DFT results

Within DFT-PBEsol, PdAuAl₄ (101) in P4/mmm (10.3 Å thick) is found to have a vacuum work function of 4.13 eV.

Within rVV10, a neutral oxygen vacancy defect (next to 1 Mn and 2 Pd) in MnPdO₄ in C2/m (36-atom supercell) (remark: not the ground state) is found to have a net μ_spin per cell of 18 Bohr magnetons and a highest spin magnetic moment among all atomic sites of 2.572 Bohr magnetons.

Within WC, HfVN₂ in P4/mmm (remark: doubtful: it includes the strain energy of another functional's geometry) is found to have a HfN–VN mixing energy (Fm-3m endmembers as reference) of 82.06 meV/atom.

Within DFT-r2SCAN, a neutral potassium interstitial in rock-salt potassium hydride (32-atom supercell) (remark: doubtful) is found to have a net μ_spin per cell of 0.210 Bohr magnetons and a highest spin magnetic moment among all atomic sites of 0.002 Bohr magnetons.

Ag₄Cu in Cmcm was studied in DFT-r2SCAN, where its density of states within about 0.2 eV of the Fermi energy equals 0.251 states/eV per atom.

MgZn₂Al₃Sb₃Te₃ in Cm was studied in DFT-PBEsol, where its longitudinal wave velocity of the polycrystalline aggregate equals 4.165 km s⁻¹, its transverse acoustic velocity vT in polycrystalline form equals 2.250 km s⁻¹ and its θD from the mean sound velocity equals 242.0 K.

Sc₃CoZn₂ (110) in P4/mmm (9.0 Å thick) was studied in DFT-PBEsol, where its net magnetic moment μ equals 0.00 Bohr magnetons per atom.

AuCu3-type uranium trialuminide (111) (12.2 Å thick) was studied in PET-OMat-S (machine-learned potential) (remark: not the ground state), where its specific surface energy equals 1.32 J m-2.

A tantalum dopant on a scandium site in YScPd in P31m (sublattice concentration 1/9) was studied in r²SCAN+SOC, where its density of states within about 0.4 eV of the Fermi energy equals 0.943 states/eV per atom.

Within DFT (LDA), Al₄InGaP₄As₂ in Cm (remark: doubtful: it includes the strain energy of another functional's geometry) is found to have an In₅GaP₄As₂–Al₅GaP₄As₂ mixing energy (Cm endmembers as reference) of 3.990 meV/atom.

ordered Mg₀.₅Zn₀.₅Pd in I4/mmm was studied in HSEsol, where its density of states within about 0.4 eV of the Fermi energy equals 0.214 states/eV per atom.

A film, in (110) orientation, of PtAg (approximately 8 Å thick, {100} in cubic notation) was studied in DFT-r2SCAN, where its vacuum work function equals 4.85 eV.